Simulation summary

amorphous InGaZnO4, O atom (bonded to 2 In and 1 Zn; 3.17 Å from the defect) at an O vacancy (charge 0; the missing O was bonded to 1 In, 1 Ga and 1 Zn; nearest metals Zn at 1.6 Å, Ga at 1.9 Å, In at 1.9 Å, Ga at 2.6 Å and Ga at 3.0 Å)
functional: HSE06 on r²SCAN geometries
remark: such values missed their lab check; a learned potential made the glass
¹⁷O NMR quadrupolar coupling parameter C_Q: 6.04 MHz

amorphous SiO2 surface bearing 4.1 OH groups per nm², HfCl4 adsorbed on a full inhibitor layer of butyl(dimethylamino)dimethylsilane (bound by SiMe2(nBu)(NMe2) + H* → SiC6H15* + C2H7N; 2.1 per nm²), less one molecule per cell,, 1.45 nm² cell, gas at 10 Pa
functional: transition-state theory on optB88-vdW//r²SCAN+rVV10
remark: not checked against measurements; one patch of a glass that a learned potential made; the slab has a lower form; with estimated vibrations
log₁₀ of the equilibrium fractional surface coverage of the undissociated molecule at 250 °C, reactions excluded: -3.6

AlMe3 adsorbed on 4H-SiC(0001), with one OH on each top Si atom, coverage 1.02 per nm², intact
functional: HSE06-D3//r²SCAN+rVV10
remark: not checked against measurements; an idealized termination; counts from the monomer, though the vapour can be largely dimers
adsorption energy, negative when adsorption is favourable: -0.82 eV

HfZrO4 (HZO) (P-1, No. 2), B_O, an ordered alloy, on the 2i site with 1 Hf + 2 Zr + 1 O neighbours at a mean 2.20 Å
functional: DFT-r2SCAN
Bader charge on B for defect charge state q = +5: 2.40 e
Bader charge on B for defect charge state q = +3: 1.29 e
Bader charge on B for defect charge state q = +1: 0.25 e
Bader charge on B for defect charge state q = 0: -0.40 e
Bader charge on B for defect charge state q = -1: -0.75 e
Bader charge on B for defect charge state q = -3: -1.70 e

gas-phase reaction CH3N(CH3)CHCH2 → CH3NCHCH2 + CH3
functional: a collision-limit estimate on ωB97M-V//PBE0-D3(BJ) with Lindemann falloff
remark: not checked against measurements
upper-limit log10 k (k in s⁻¹) at 300 °C with 100 Pa of N2 as bath gas: -7.8

hexagonal gallium nitride, (H_i–H_i) defect complex, charge 0, atom: N with 4 Ga at 1.94 to 1.98 Å, 2.2 Å from the defect
functional: PBEsol ΔSCF on r²SCAN geometries
remark: such values missed their lab check
EB(N 1s) − EB(N 1s, perfect crystal): -0.09 eV

cuprite (copper(I) oxide), C_Cu, with chemical potentials relative to the elements of 0 eV for C and 0 eV for Cu
functional: r²SCAN with HSE06 band edges
remark: the defect may not keep this charge in a larger cell; not checked against measurements
ΔEf(q = +2) with the Fermi energy at the VBM: 3.53 eV

monoclinic hafnia, (V_Hf–V_O) defect complex, charge -3, spin 1/2, on the O site with 3 Hf at a mean 2.08 Å, about C1 symmetry, nucleus: Hf with 6 O at 2.03 to 2.23 Å, with the most spin
functional: DFT-HSE06
net spin within the atom's Voronoi cell: 0.382 electrons
s-projected spin magnetization within the atom's PAW sphere: 0.008 electrons
p contribution to the site's PAW-sphere spin magnetisation: 0.010 electrons
Nd↑ − Nd↓ in the atom's PAW sphere: 0.183 electrons

hydrogen-terminated Si(001)-2×1 surface with SB steps in the rebonded configuration, reaction Si3H8(g) + H* → SiH3* + Si2H6(g) (exchange with a surface group; the molecule's Si atom gives one of its own H atoms to the leaving group, and takes the surface's) at a surface Si atom that is rebonded to a step, 4.73 nm² cell
functional: r²SCAN+rVV10
remark: not checked against measurements
energy of adsorption before reaction, with negative values for bound states: -0.45 eV
E_rxn (separated products vs. separated reactants): -0.22 eV
E_rxn with the gaseous product still adsorbed, relative to the separated reactants: -0.53 eV
desorption energy of the volatile product: 0.31 eV

L21 AgAuZn2, (001) top surface, current along [110], single crystal with fully diffuse surfaces
functional: r²SCAN + a Boltzmann size-effect model
remark: not checked against measurements; its bulk resistivity comes from a calculation that missed its lab check
295 K resistivity of a square nanowire, 5 nm × 5 nm cross-section: 24.6 uOhm cm
295 K resistivity of a square nanowire, 10 nm × 10 nm cross-section: 15.3 uOhm cm
295 K resistivity of a square nanowire, 20 nm × 20 nm cross-section: 10.7 uOhm cm

wet chemical oxidation of the Ge-Si bond in SiGe (cluster model GeH(SiH3)F-SiH3) by aqueous H2O2, 3 further explicit waters, etchant at 1 mol/L, multistep oxidation
functional: ωB97M-V/SMD//B3LYP-D4
remark: this method missed its lab check; no saddle was found, so a constrained structure stands in for it
electronic energy of the germanium–silicon bond cleavage transition state (TS2) referenced to the infinitely separated reactants: 39.2 kJ/mol

a-InGaZnO (In:Ga:Zn = 5:1:6), In atom (neighbours O at 2.07, 2.14, 2.19, 2.21, 2.22 and 2.42 Å; nearest metal Zn at 2.93 Å; 5.64 Å from the defect) at an O vacancy (charge +1; the missing O was bonded to 2 In and 2 Zn; nearest metals In at 2.0 Å, Zn at 2.1 Å, In at 2.2 Å, Zn at 2.6 Å and Ga at 3.6 Å)
functional: LAK on r²SCAN geometries
remark: a learned potential made the glass; this form is never the stable one in HSE06
s-projected atomic spin population (PAW sphere): 0.001 electrons
p spin population ρp inside the atom's PAW sphere: 0.002 electrons
d component of the site-projected spin magnetisation (PAW sphere): 0.001 electrons